{"formula": "C_Rh defect 4.0 Å below the Rh(110) surface", "case": "C relaxes off the site", "xc": "rev-vdW-DF2", "remark": "this method missed its lab check on pure metals", "energy cost of replacing one rhodium atom by carbon, relative to gaseous CH4 less 2 H2 and to solid rhodium [eV]": 3.41, "energy of segregation from the corresponding site 5.2 Å deep to this site (negative if favorable) [eV]": 0.04}
{"formula": "substitutional B at the Al site 5.5 Å below the Al-terminated γ-TiAl(110) surface", "case": "indices of the four-atom cell", "xc": "r²SCAN+rVV10 on rescaled rev-vdW-DF2 geometries", "remark": "the same calculation in rev-vdW-DF2 missed its lab check on pure metals; the slab may have a lower magnetic state", "E_form(B_Al) with respect to BH3(g) − 3/2 H2(g) and solid Al [eV]": 0.69}
{"formula": "one B atom filling a single Al vacancy in the top atomic layer of the Al-terminated (100) facet of RuAl", "xc": "rev-vdW-DF2", "remark": "this method missed its lab check on pure metals; run without spin, though it may be magnetic", "E_form(B_Al) with respect to BH3(g) − 3/2 H2(g) and solid Al [eV]": -0.55, "energy of segregation from the corresponding site 5.8 Å deep to this site (negative if favorable) [eV]": -1.55}
{"formula": "Cl in place of one Ta atom 0.8 Å below the Si-terminated TaSi2(10-12) surface", "case": "Cl relaxes off the site", "xc": "RPBE on rescaled rev-vdW-DF2 geometries", "remark": "the same calculation in rev-vdW-DF2 missed its lab check on pure metals; metastable, as the impurity lies over 1 eV lower away from the site", "Cl_Ta defect formation energy with chemical potentials fixed by gas-phase HCl minus ½ H2 for Cl and the elemental solid for Ta [eV]": 2.28, "energy of segregation from the corresponding site 4.2 Å deep to this site (negative if favorable) [eV]": -3.75}
{"formula": "P substituting for one Al atom in the top layer of Al/Sc-terminated Al3Sc(111)", "xc": "RPBE on rescaled rev-vdW-DF2 geometries", "remark": "the same calculation in rev-vdW-DF2 missed its lab check on pure metals", "E_form(P_Al) with respect to PH3(g) − 3/2 H2(g) and solid Al [eV]": -0.52, "energy of segregation from the corresponding site 4.9 Å deep to this site (negative if favorable) [eV]": -0.71}
{"formula": "antimony incorporated substitutionally at one site in the highest atomic plane of the stepped molybdenum (321) surface", "xc": "r²SCAN+rVV10 on rescaled rev-vdW-DF2 geometries", "remark": "the same calculation in rev-vdW-DF2 missed its lab check on pure metals", "E_form(Sb_Mo) with respect to SbH3(g) − 3/2 H2(g) and solid Mo [eV]": -4.12, "energy of segregation from the corresponding site 4.0 Å deep to this site (negative if favorable) [eV]": -3.51}
{"formula": "Zr in place of one Al atom 2.2 Å below the Al/Ir-terminated IrAl(110) surface", "xc": "rev-vdW-DF2", "remark": "this method missed its lab check on pure metals", "ΔE_sub (Zr from Zr(s), Al to Al(s)) [eV]": 0.28, "energy of segregation from the corresponding site 4.4 Å deep to this site (negative if favorable) [eV]": -0.35}
{"formula": "substitutional silver on an tantalum site in a-Ta4N5", "case": "mean over sites", "xc": "PBEsol on r²SCAN geometries", "remark": "not checked against measurements; a learned potential made the glass", "substitution energy relative to bulk Ag and bulk Ta [eV]": 3.07}
{"formula": "Zn in place of one Ni atom 4.2 Å below the Al/Ni-terminated NiAl(110) surface", "xc": "rev-vdW-DF2", "remark": "this method missed its lab check on pure metals", "substitution energy of Zn for Ni relative to solid Zn and ferromagnetic bulk Ni [eV]": 1.53}
{"formula": "one aluminum atom incorporated on the silicon sublattice of NiSi at 2.5 Å below the Ni/Si-terminated (111) face", "case": "axes b < a < c", "xc": "rev-vdW-DF2", "remark": "this method missed its lab check on pure metals", "ΔE_sub (Al from Al(s), Si to Si(s)) [eV]": -0.05, "energy of segregation from the corresponding site 4.9 Å deep to this site (negative if favorable) [eV]": 0.05}
{"formula": "substitutional silicon on an titanium site in a-Ti42C17N41", "case": "mean over sites", "xc": "PBEsol on r²SCAN geometries", "remark": "not checked against measurements; a learned potential made the glass", "substitution energy relative to bulk Si and bulk Ti [eV]": 2.34}
{"formula": "Sb_Ru defect 3.0 Å below the Ru(10-10) surface", "xc": "RPBE on rescaled rev-vdW-DF2 geometries", "remark": "the same calculation in rev-vdW-DF2 missed its lab check on pure metals", "E_form(Sb_Ru) with respect to SbH3(g) − 3/2 H2(g) and solid Ru [eV]": 0.15, "energy of segregation from the corresponding site 4.6 Å deep to this site (negative if favorable) [eV]": 0.18}
{"formula": "Ga substituting for one Al atom at a depth of 4.3 Å in Al/Rh-terminated RhAl(110)", "xc": "BEEF-vdW on rescaled rev-vdW-DF2 geometries", "remark": "the same calculation in rev-vdW-DF2 missed its lab check on pure metals", "E_form(Ga_Al) with respect to GaH3(g) − 3/2 H2(g) and solid Al [eV]": -0.51}
{"formula": "Ag on Ta's site in amorphous TaN", "case": "mean over sites", "xc": "r2SCAN", "remark": "not checked against measurements; a learned potential made the glass", "substitution energy relative to bulk Ag and bulk Ta [eV]": 3.16}
{"formula": "B in place of one N atom 2.4 Å below the N-terminated ε-TaN(10-11) surface", "xc": "RPBE on rescaled rev-vdW-DF2 geometries", "remark": "the same calculation in rev-vdW-DF2 missed its lab check on pure metals", "substitution energy (B taken from gaseous BH3 minus 3/2 H2, N returned to gaseous NH3 minus 3/2 H2) [eV]": 0.18, "energy of segregation from the corresponding site 4.8 Å deep to this site (negative if favorable) [eV]": -0.37}
{"formula": "Br_Si defect at a site 4.2 Å beneath the Ru/Si-terminated (110) surface of CsCl-structured RuSi", "xc": "RPBE on rescaled rev-vdW-DF2 geometries", "remark": "the same calculation in rev-vdW-DF2 missed its lab check on pure metals", "Br_Si defect formation energy with chemical potentials fixed by gas-phase HBr minus ½ H2 for Br and the elemental solid for Si [eV]": 5.50}
{"formula": "Si-terminated tetragonal MoSi2(112) with Ga substituted for one first-layer Si atom", "xc": "RPBE on rescaled rev-vdW-DF2 geometries", "remark": "the same calculation in rev-vdW-DF2 missed its lab check on pure metals", "E_form(Ga_Si) with respect to GaH3(g) − 3/2 H2(g) and solid Si [eV]": -1.45, "energy of segregation from the corresponding site 4.4 Å deep to this site (negative if favorable) [eV]": -0.98}
{"formula": "Ru_Rh substitutional defect 0.5 Å beneath the Si-terminated MnP-type RhSi(011) surface", "case": "axes b < a < c", "xc": "rev-vdW-DF2", "remark": "this method missed its lab check on pure metals", "ΔE_sub (Ru from Ru(s), Rh to Rh(s)) [eV]": 0.88, "energy of segregation from the corresponding site 3.3 Å deep to this site (negative if favorable) [eV]": 0.27}
{"formula": "Ge in place of one Cu atom 1.8 Å below the Cu(100) surface", "xc": "rev-vdW-DF2", "remark": "this method missed its lab check on pure metals", "ΔE_sub (Ge from Ge(s), Cu to Cu(s)) [eV]": 0.14, "energy of segregation from the corresponding site 5.4 Å deep to this site (negative if favorable) [eV]": 0.15}
{"formula": "Hf_Pt in the outermost atomic layer of Pt(111)", "xc": "r²SCAN+rVV10 on rescaled rev-vdW-DF2 geometries", "remark": "the same calculation in rev-vdW-DF2 missed its lab check on pure metals", "ΔE_sub (Hf from Hf(s), Pt to Pt(s)) [eV]": -4.19, "energy of segregation from the corresponding site 4.6 Å deep to this site (negative if favorable) [eV]": 0.74}
{"formula": "F in place of one N atom 2.1 Å below the TiN(100) surface", "xc": "r²SCAN+rVV10 on rescaled rev-vdW-DF2 geometries", "remark": "the same calculation in rev-vdW-DF2 missed its lab check on pure metals; magnetic, but relaxed without spin", "substitution energy (F taken from gaseous HF minus ½ H2, N returned to gaseous NH3 minus 3/2 H2) [eV]": 2.41, "energy of segregation from the corresponding site 4.3 Å deep to this site (negative if favorable) [eV]": 0.68}
{"formula": "Si-terminated CoSi2(111) surface with one Si atom at 1.5 Å depth replaced by Ag", "case": "Ag relaxes off the site", "xc": "BEEF-vdW on rescaled rev-vdW-DF2 geometries", "remark": "the same calculation in rev-vdW-DF2 missed its lab check on pure metals; the thin clean slab is slightly more stable with its upper planes slid", "ΔE_sub (Ag from Ag(s), Si to Si(s)) [eV]": 1.45, "energy of segregation from the corresponding site 6.1 Å deep to this site (negative if favorable) [eV]": -0.87}
{"formula": "Si-terminated ZrSi2(021) with one Zr atom 1.1 Å below the surface replaced by Sb", "case": "axes c < a < b, Sb relaxes off the site", "xc": "RPBE on rescaled rev-vdW-DF2 geometries", "remark": "the same calculation in rev-vdW-DF2 missed its lab check on pure metals", "E_form(Sb_Zr) with respect to SbH3(g) − 3/2 H2(g) and solid Zr [eV]": 1.81}
{"formula": "Si-terminated NbSi2(10-12) with one Nb atom 1.2 Å below the surface replaced by Sn", "case": "Sn relaxes off the site", "xc": "r²SCAN+rVV10 on rescaled rev-vdW-DF2 geometries", "remark": "the same calculation in rev-vdW-DF2 missed its lab check on pure metals", "E_sub (Sn replacing Nb, solid α-Sn and solid Nb references) [eV]": 1.96, "energy of segregation from the corresponding site 4.1 Å deep to this site (negative if favorable) [eV]": -2.95}
{"formula": "N substituting for one Si atom in the top layer of Si/Ti-terminated Ti5Si3(0001)", "xc": "BEEF-vdW on rescaled rev-vdW-DF2 geometries", "remark": "the same calculation in rev-vdW-DF2 missed its lab check on pure metals", "E_form(N_Si) with respect to NH3(g) − 3/2 H2(g) and solid Si [eV]": -0.45, "energy of segregation from the corresponding site 5.1 Å deep to this site (negative if favorable) [eV]": -2.41}
{"formula": "Si-terminated IrSi(011) with one Ir atom 0.6 Å below the surface replaced by Sn", "case": "axes b < a < c, Sn relaxes off the site", "xc": "rev-vdW-DF2", "remark": "this method missed its lab check on pure metals; metastable, as the impurity lies lower away from the site", "E_sub (Sn replacing Ir, solid α-Sn and solid Ir references) [eV]": 0.12}
{"formula": "substitutional C at the Ti site 2.8 Å below the Si/Ti-terminated C54-TiSi2(131) surface", "case": "axes a < b < c, C relaxes off the site", "xc": "RPBE on rescaled rev-vdW-DF2 geometries", "remark": "the same calculation in rev-vdW-DF2 missed its lab check on pure metals; metastable, as a structure with a displaced host atom lies over 1 eV lower", "energy cost of replacing one titanium atom by carbon, relative to gaseous CH4 less 2 H2 and to solid titanium [eV]": 6.23, "energy of segregation from the corresponding site 4.6 Å deep to this site (negative if favorable) [eV]": -0.24}
{"formula": "Sc-terminated ScSi(010) with one Si atom 0.4 Å below the surface replaced by Ni", "case": "axes c < a < b", "xc": "rev-vdW-DF2", "remark": "this method missed its lab check on pure metals", "energy change on replacing one Si with Ni (solid Si and ferromagnetic solid Ni reservoirs) [eV]": 0.67}
{"formula": "Si-terminated PtSi(011) surface with one Si atom at 5.1 Å depth replaced by O", "case": "axes b < a < c, O relaxes off the site", "xc": "BEEF-vdW on rescaled rev-vdW-DF2 geometries", "remark": "the same calculation in rev-vdW-DF2 missed its lab check on pure metals", "substitution energy of O for Si (O referenced to gas-phase H2O minus H2, Si to solid Si) [eV]": 2.72}
{"formula": "substitutional zinc on an titanium site in a-Ti42C17N41", "case": "mean over sites", "xc": "PBEsol on r²SCAN geometries", "remark": "not checked against measurements; a learned potential made the glass", "substitution energy relative to bulk Zn and bulk Ti [eV]": 3.86}
{"formula": "one Ti atom filling a single Si vacancy in the top atomic layer of the Si-terminated (110) facet of Mo3Si", "xc": "r²SCAN+rVV10 on rescaled rev-vdW-DF2 geometries", "remark": "the same calculation in rev-vdW-DF2 missed its lab check on pure metals", "ΔE_sub (Ti from Ti(s), Si to Si(s)) [eV]": 1.70, "energy of segregation from the corresponding site 3.2 Å deep to this site (negative if favorable) [eV]": 0.56}
{"formula": "Cl_Ta defect 2.2 Å below the Ta(110) surface", "case": "Cl relaxes off the site", "xc": "r²SCAN+rVV10 on rescaled rev-vdW-DF2 geometries", "remark": "the same calculation in rev-vdW-DF2 missed its lab check on pure metals", "Cl_Ta defect formation energy with chemical potentials fixed by gas-phase HCl minus ½ H2 for Cl and the elemental solid for Ta [eV]": 2.65, "energy of segregation from the corresponding site 4.6 Å deep to this site (negative if favorable) [eV]": 0.25}